Computed values

formula; space group; system; theory; remark; ΔH_f [eV atom⁻¹]
ZnCdIn4Se8; C2; -; r²SCAN; -; -0.74
CdPb₃Te₄; Imma; -; LDA; -; -0.33
NiAs-type titanium monoarsenide; -; -; PET-OMat-S (machine-learned potential); -; -0.90
zinc indium selenide (ZnIn₂Se₄); Fd-3m; -; r²SCAN; -; -0.71
VGd₂B₂; Pnma; -; PBE+U; -; 0.16
Al5PSb4; R3m; -; PET-OMAD-S (machine-learned potential); -; -0.16
Pb₂NaCsF₆; R3; -; SevenNet-0 (machine-learned potential); -; -2.47
BiSbSe₄; Cmcm; -; SCAN; doubtful: it includes the strain energy of another functional's geometry; 0.00
ZrHfN₂; P4/nmm; -; r²SCAN; -; -1.91
Ru₂Pb₂O₅; P4/mmm; -; MACE-MPA-0 (machine-learned potential); -; -0.91
Co₉Mg₅P₇; P-6; -; r²SCAN; doubtful: it includes the strain energy of another functional's geometry; -0.54
InScAlN₃; C2/c; C2 order with 71% unlike pairs; PET-OMat-S (machine-learned potential); -; -0.86
PbGeSi₄; P3m1; -; PBE; -; 0.22
NbAuK₂O₄; P-6m2; -; PBEsol; -; -1.61
NbInCGe; R3m; -; PET-MAD-S 1.6 (machine-learned potential); doubtful: it relaxed to a cell whose proportions differ from the given one's by over 8%; 0.35
GaIn₅Sb₆; C2/m; -; r²SCAN; -; -0.03
V₂TiWO₈; C2/m; -; LAK; doubtful: it includes the strain energy of another functional's geometry; -2.80
Hf₇TaSi₈; Pmmm; -; PET-OMAD-S (machine-learned potential); -; -0.50
PdFeOSe; Pm; -; PBEsol; doubtful: it includes the strain energy of another functional's geometry; -0.35
Hf₂VSe₆; P-3m1; -; rev-vdW-DF2; -; -1.09
MoZrSr₃O₇; I4mm; -; WC; doubtful: it includes the strain energy of another functional's geometry; -2.87
MoNbTa₂C₄; R3m; -; rev-vdW-DF2; doubtful: it includes the strain energy of another functional's geometry; -0.49
Nb₄CN₃; Cmmm; -; PBE; -; -0.92
K₂BrI; P4/mmm; -; BLYP; -; -1.90
CuK₂PCl₆; Fm-3m; -; PBEsol; -; -1.15
Cu2Ta2P3Cl3; Amm2; -; WC; -; -0.52
PdBa₄O₆; R-3c; -; PBE; -; -2.12
Ta2HfNbCo6Al2; P3m1; -; optB88-vdW; -; -0.38
MoHfN; Pm; -; PBEsol; -; -0.98
Cd6S3Se2Te; Cm; -; r²SCAN; doubtful: it includes the strain energy of another functional's geometry; -0.72
HfVSe4; Cmmm; -; WC; doubtful: it includes the strain energy of another functional's geometry; -0.85
Hf₃SiCN₃; P4mm; -; PET-OMAD-S (machine-learned potential); -; -1.19